Calculated properties

Calculations on Ni$_{2}$Co$_{10}$RhIr (Pm) with SevenNet-l3i5 (machine-learned potential) yield a bulk modulus of 198 GPa.
With N12, we obtain for the As$_{S}$ defect (site 1 of 2) in Zr$_{4}$S$_{2}$Se$_{5}$Te (P3m1) (1 out of 6) (remark: doubtful: it includes the strain energy of another functional's geometry) a substitution energy of 2.33 eV.
Calculations on a (001)-oriented Ni$_{4}$Rh$_{5}$ surface (I4/mmm) (3.6 Å thick film) with HSE06 (remark: doubtful: it includes the strain energy of another functional's geometry) yield a surface energy of 1.94 J/m².
Calculations on Hg$_{2}$CdSe$_{3}$ (Cmc2$_{1}$) with r2SCAN0 yield a calculated band gap of 1.35 eV.
With HSE06, we obtain for TaLaBa$_{2}$O$_{6}$ (R$\bar{3}$) a lattice constant a of 6.141 Å and a lattice constant c of 14.79 Å.
Calculations on the O$_{S}$ defect in BiCa$_{2}$S (R$\bar{3}$m) (1 out of 7) with r2SCAN (remark: doubtful) yield a substitution energy of -1.00 eV.
With PBEsol, we obtain for the (101) surface of PrFe2Si2 (I4/mmm) (7.3 Å film) a magnetic moment of 0.76 μB per atom.
Calculations on the (100) surface of YAu (Cmcm) (5.5 Å film) with PBEsol yield a work function of 3.47 eV.
Calculations on Al$_{5}$NiCo$_{4}$ (P4/mmm) with r2SCAN yield a formation energy of -0.56 eV per atom.
Calculations on a (100)-oriented Rh$_{2}$ThB$_{2}$C surface (I4/mmm) (7.7 Å thick film) with HSE06 (remark: doubtful: it includes the strain energy of another functional's geometry) yield a surface energy of 2.33 J/m².
Calculations on a (100)-oriented Ag$_{7}$Pd$_{5}$ surface (C2/m) (6.4 Å thick film) with r2SCAN yield a surface energy of 1.29 J/m².
Calculations on FeZn$_{5}$Mg$_{2}$Se$_{4}$Te$_{4}$ (P3m1) (middle dopant pair) with SevenNet-l3i5 (machine-learned potential) (remark: doubtful: the cells may differ in a second way, such as a distortion that only some of them made, so their differences needn't come from the stated change) yield an interaction energy of the pair (negative for attraction) of -0.046 eV.
With PBEsol, we obtain for A15 PtTi$_{3}$ a density of states within about 0.4 eV of the Fermi level of 1.216 states/eV per atom.
Calculations on a (010)-oriented Ga$_{5}$NiSc$_{6}$ surface (Cmmm) (6.9 Å thick film) with HSE06 yield a density of states within about 0.2 eV of the Fermi level of 0.531 states/eV per atom.
With r2SCAN+D3(BJ)-ATM, we obtain for a neutral In vacancy (next to 2 As and 2 P) in In2Ga4PAs5 (Cm) (36-atom cell, from the pure elements) a formation energy of 4.09 eV.
With HISS, we obtain for a (010)-oriented AuAgS$_{2}$ surface (C2/m) (5.4 Å thick film) a calculated band gap of 0.00 eV.
Calculations on the (100) surface of PdCu5 (Cmmm) (7.3 Å film) with HSE06 (remark: doubtful: it includes the strain energy of another functional's geometry) yield a surface energy of 1.42 J/m².
With r2SCAN-L, we obtain for the Pb$_{Bi}$ defect (site 2 of 3) in Bi$_{2}$Sc$_{3}$Se (C2/m) (1 out of 12) a density of states within about 0.4 eV of the Fermi level of 0.447 states/eV per atom.
Calculations on BiSn$_{2}$Ni$_{3}$ (Cmcm) with PBEsol yield a volume of 17.4 Å³ per atom.
Calculations on a (110)-oriented ordered Mg$_{0.5}$Zn$_{0.5}$Sc surface (P4mm) (6.6 Å thick film) with r2SCAN yield a surface energy of 1.11 J/m².
With PBEsol, we obtain for the Re$_{Sr}$ defect in tetragonal strontium hafnate (1 out of 6) a net spin moment of the cell of 5 μB and a largest spin moment on one atom of 3.037 μB.
Calculations on PdKRbBr$_{4}$ (Pmmm) with HSE06 yield a calculated gap between filled and empty levels of 2.633 eV.
Calculations on Ga$_{3}$Sr$_{2}$ (Cmcm) with r2SCAN yield an elastic Debye temperature of 275.3 K.
With r2SCAN, we obtain for the Mo$_{Hf}$ defect in Zr$_{2}$Hf$_{6}$N (Fm$\bar{3}$m) (1 out of 24) a substitution energy of 1.08 eV.